Computed values

Formula; Symmetry; Case; Theory; Remark; Result
Ga4SnSb2Te; I-42m; I substituting for Te, 1 in 4; SG4; -; calculated energy of the lowest unoccupied state relative to the highest occupied state 0.000 eV
(010) ordered ZnSe0.5Te0.5 surface; Cm, #8; d_slab = 8.3 Å; SG4; -; IP 5.32 eV
V4InAlC2; P-6m2; -; DFT-r2SCAN; -; cell volume per atom 12.5 Å³/atom
Al5InSb6; Cm, #8; germanium substituting for antimony (site 6 of 6), on 1 of 18 sublattice sites; DFT-r2SCAN; -; "cell length a 16.33 Å; unit-cell edge length b 4.364 Å; cell parameter along the c axis 10.48 Å; average bond length at the dopant site (4 nearest neighbors) 2.490 Å; ΔV/V (per-atom volumes) -1.252 %"
(111) GaSc3 surface; Pm-3m, #221; d_slab = 10.0 Å; DFT-HSE06; -; N(E) within ~0.2 eV of EF 0.809 states/eV per atom
Ba2CN2I2; C2/m; neutral C-on-I antisite, 28-atom cell; DFT-HSE06; -; "calculated largest energy gap near the Fermi level 3.480 eV; calculated energy of the lowest unoccupied state relative to the highest occupied state 3.480 eV; net μ_spin per cell 3 μ_B; largest on-site spin moment 2.396 μ_B"
AgCl3Co; -; neutral missing chlorine atom (site 1 of 3) in a sheet, 20 atoms per supercell; DFT-HSE06; not the ground state; "net μ_spin per cell 11 μ_B; largest on-site spin moment 2.517 μ_B"
BPt6SbSr2; R-3m, #166; aluminum substituting for boron, on 1 of 4 sublattice sites; SevenNet-l3i5 (machine-learned potential); -; ΔE_sub -0.95 eV
PdAsS; P213; Te substituting for S, 1 in 8; r2SCAN+SOC; doubtful: it includes the strain energy of another functional's geometry; ΔE_sub 0.77 eV
(0001) In3Mg2 surface; R-3m, #166; d_slab = 12.2 Å; HISS; -; N(E) within ~0.2 eV of EF 0.455 states/eV per atom
SrAuO2; C2/m; N substituting for O (4-fold site), 1 in 12; MS-PBEl; -; "net μ_spin per cell 1 μ_B; largest on-site spin moment 0.481 μ_B"
LiMnO4; Cmcm, #63; neutral manganese antisite on the lithium site, 48 atoms per supercell; DFT-PBEsol; doubtful: the moment doesn't fit the electron count, so bands are partly filled on this k-mesh; "net μ_spin per cell 5.101 μ_B; largest on-site spin moment 2.974 μ_B"
WMoPd4; P4/mmm; -; PET-OMat-S (machine-learned potential); -; "isotropic shear modulus μ (Hill approximation) 82.74 GPa; VRH-averaged elastic modulus E 217.2 GPa; elastic constant C11 358.9 GPa; elastic constant C12 78.01 GPa; elastic constant C13 148.8 GPa; elastic constant C33 270.8 GPa"
YB4; P4/mbm; S substituting for B (site 2 of 3), 6.25% S; mBEEF; -; N(E) within ~0.4 eV of EF 0.155 states/eV per atom
CdMg3O7Zn3; Cm, #8; neutral missing oxygen atom (site 4 of 7), 28 atoms per supercell; DFT-HSE06; -; "calculated largest energy gap near the Fermi level 2.566 eV; calculated energy of the lowest unoccupied state relative to the highest occupied state 2.566 eV"
La5SiTe4; I4/m; Ba substituting for La (next to 2 Si and 4 Te), 1 in 20; DFT-r2SCAN; -; "cell length a 10.25 Å; cell parameter along the c axis 6.477 Å; average bond length at the dopant site (6 nearest neighbors) 3.364 Å; ΔV/V (per-atom volumes) 1.140 %"